First-principles data

r²SCAN run on monoclinic Zr3Cu2Ga4 (C2/m) finished: reflectivity at 450 nm = 42 %, reflectivity at 550 nm = 47 %, reflectivity at 633 nm = 47 %, reflectivity at 650 nm = 48 %